{"formula": "hexagonal Mn3Al9P", "sg": "P6_3/mmc", "xc": "GGA-PBE", "total magnetic moment per atom [μB per atom]": 0.12}
{"formula": "FeSiO3", "sg": "C2/c", "case": "spins ferromagnetic", "xc": "GGA-PBEsol", "total magnetic moment per atom [μB per atom]": 0.80}